First-principles data

| crystal | symmetry | system | functional | work function φ [eV] | expt. |
|---|---|---|---|---|---|
| ScZrNi2 | Fm-3m | (110) surface, 6.7 Å film | r2SCAN | 3.52 | - |
| Mg₂YNi(001) surface | Cmcm | 12.3 Å thick | LDA | 3.40 | - |
| TiGa₂(001) surface | I4₁/amd | 6.0 Å thick | r2SCAN | 4.24 | - |
| Ta4CN | C2/m | (010) surface, 9.3 Å film | PBEsol | 3.75 | - |
| Zr₅Mo(110) surface | P4/mmm | 9.3 Å thick | r²SCAN+SOC | 4.01 | - |
| hexagonal NbSi₂(0001) surface | - | 11.0 Å thick | r²SCAN+rVV10 | 4.13 | NbSi2 (P6222): work function = 4.2 eV |
| IrCo₂Ni(112̄0) surface | P6̄m2 | 7.8 Å thick | PBEsol | 4.73 | - |
| LaNiAgSi₂(100) surface | P4/nmm | 6.3 Å thick | r²SCAN+rVV10 | 3.94 | - |